DFT results

1. SrZrSi2O7 in C2, #5, +2% biaxial strain in the (001) plane: HSE06+BSE binding energy of the lowest direct exciton 1.310 eV, energy of the lowest bright exciton 5.129 eV, refractive index at 589 nm with excitons 1.897
2. Rb4HClBr2 in P2/m, -1% uniaxial strain along [001]: HSE06+BSE binding energy of the lowest direct exciton 1.398 eV, energy of the lowest bright exciton 3.322 eV, refractive index at 589 nm with excitons 1.844
3. KNa2PO3S in Cm, -0.5% biaxial strain in the (001) plane: HSE06+BSE binding energy of the lowest direct exciton 1.107 eV, energy of the lowest bright exciton 4.675 eV, refractive index at 589 nm with excitons 1.808
4. Sr3VPO8 in R3m, #160, at 2.5 GPa: HSE06+BSE binding energy of the lowest direct exciton 2.036 eV, energy of the lowest bright exciton 4.203 eV, refractive index at 589 nm with excitons 1.892
5. K5CuO2Te in P4/mmm, #123: G0W0+BSE binding energy of the lowest direct exciton 1.444 eV
6. Cs2RbInF6 in Fm-3m: G0W0+BSE binding energy of the lowest direct exciton 2.037 eV, energy of the lowest bright exciton 7.774 eV, refractive index at 589 nm with excitons 1.493
7. LaVO4 in P4/nbm, at 3 GPa: HSE06+BSE (remark: doubtful) binding energy of the lowest direct exciton 1.238 eV, energy of the lowest bright exciton 3.579 eV, refractive index at 589 nm with excitons 2.252
8. RbSrH2F in P4/mmm, on the lattice of RbCaH2F: HSE06+BSE binding energy of the lowest direct exciton 0.695 eV, energy of the lowest bright exciton 2.781 eV, refractive index at 589 nm with excitons 1.915
9. ordered Si0.75Ge0.25O2 in C2, #5: HSE06+BSE binding energy of the lowest direct exciton 1.547 eV, energy of the lowest bright exciton 5.661 eV, refractive index at 589 nm with excitons 1.592
10. Rb2LuAgCl6 in Fm-3m, #225: HSE06+BSE (remark: doubtful) binding energy of the lowest direct exciton 1.891 eV, refractive index at 589 nm with excitons 1.819
11. hexagonal boron nitride, +3% shear strain between [0001] and [1-100]: G0W0+BSE binding energy of the lowest direct exciton 0.754 eV, energy of the lowest bright exciton 6.117 eV, refractive index at 589 nm with excitons 2.059; vs expt.: unstrained BN (hBN, P63/mmc): exciton binding energy 149 meV (single crystal, optical absorption and cathodoluminescence); unstrained BN (hexagonal (graphite-like), P63/mmc): refractive index 1.8 (300 K, infrared)
12. cubic CaZrF6 in Fm-3m, +0.8% biaxial strain in the (001) plane: HSE06+BSE binding energy of the lowest direct exciton 3.715 eV, energy of the lowest bright exciton 6.478 eV, refractive index at 589 nm with excitons 1.464
13. Rb2PoCl6 in Fm-3m, #225: HSE06+BSE binding energy of the lowest direct exciton 1.118 eV, energy of the lowest bright exciton 3.132 eV, refractive index at 589 nm with excitons 2.020
14. CsRb2MgCl5 in Immm: HSE06+BSE binding energy of the lowest direct exciton 0.905 eV, refractive index at 589 nm with excitons 1.741
15. zinc blende beryllium oxide: HSE06+BSE binding energy of the lowest direct exciton 0.631 eV, refractive index at 589 nm with excitons 1.726; vs expt.: BeO (hexagonal, P63mc): refractive index 1.719 (293 K); BeO (wurtzite, P63mc): exciton binding energy 175 meV
16. Rb2FCl in R-3m, #166, on the lattice of Cs2FCl: HSE06+BSE binding energy of the lowest direct exciton 1.331 eV, energy of the lowest bright exciton 4.382 eV, refractive index at 589 nm with excitons 1.589